Cd$_2$SrAs$_2$ in #164 by DFT-PBEsol (remark: without LO-TO splitting) => ω$_{max}$(Γ) 170 cm^-1
BiF3 in Fm-3m by DFT (r2SCAN) => ΔE$_f$ -2.41 eV/atom; vs measured: formation enthalpy -904 kJ/mol, or -2.34 eV/atom (cubic)
NiHfGe in #216 by DFT-PBEsol (remark: without LO-TO splitting) => ω$_{max}$(Γ) 251 cm^-1
Ti$_2$Pt in #71 by RPBE => N(E) within ~0.4 eV of E$_F$ 1.482 states/eV per atom
Ga$_5$In$_3$Te$_3$Se$_5$ in #156, (0001) biaxial strain, ε = +1.5% by PBE+D3(BJ) => ΔE vs. the undeformed cell 2.539 meV atom⁻¹, half-trace of the in-plane stress tensor (compression negative) 1.060 GPa
SnIn$_6$Au$_2$ in #164, (0001) biaxial strain, ε = +2.4% by LAK (remark: doubtful) => N(E) within ~0.4 eV of E$_F$ 0.315 states/eV per atom
Au$_3$Y in #221 by DFT-PBEsol => theoretical density 14.45 g/cm^3, avg. NN distance r$_{NN}$ 3.023 angstrom, unit cell dimension a 4.275 angstrom, mean bond length between the Au site and its 12 nearest neighbours 3.023 angstrom
La3ScO6 in P3m1 by DFT-PBEsol (remark: doubtful: it includes the strain energy of another functional's geometry) => ΔE$_f$ -3.38 eV/atom
Ge$_2$Si$_5$ in #8 by DFT (LDA) => theoretical bandgap 0.46 eV
B1 AgCl, (001) biaxial strain, ε = +1% by DFT-PBE => wavenumber of the lowest-lying optical phonon at the Brillouin zone centre (negative if imaginary) 79.48 cm^-1, average high-frequency dielectric constant 4.924, orientationally averaged refractive index in the long-wavelength limit 2.219, signed birefringence (n$_ε$ − n$_ω$) 0.039; vs measured: unstrained AgCl (Fm-3m): electronic permittivity 3.97; unstrained AgCl (halite structure, Fm-3m): refractive index 2.06 (at 589 nm)
LiCo7O8 in R-3m by AM05 => theoretical bandgap 0.00 eV
WC-type VC, (0001) biaxial strain, ε = -1% by WC => total magnetic moment per atom 0.30 Bohr magnetons per atom
Cs3LuH3Br3 in R3m, at 1 GPa by DFT (r2SCAN) => theoretical bandgap 4.26 eV
Co2PtPd in Pmmm, +1.5% biaxial strain in the (001) plane by EAM (force field) => half-trace of the in-plane stress tensor (compression negative) 4.622 GPa
TiZrPb$_2$O$_6$ in #123, at 6 GPa by r2SCAN+rVV10 => theoretical minimum direct energy gap 2.001 eV
MoWO$_6$, two-dimensional (2D) nanosheet, biaxial in-plane strain ε = +1.6% by DFT-PBEsol => avg. NN distance r$_{NN}$ 1.812 angstrom, distance between the outermost atomic planes 6.263 angstrom, minimum distance from W to its nearest neighbors 1.698 angstrom, distance from W to its farthest first-shell neighbor 1.958 angstrom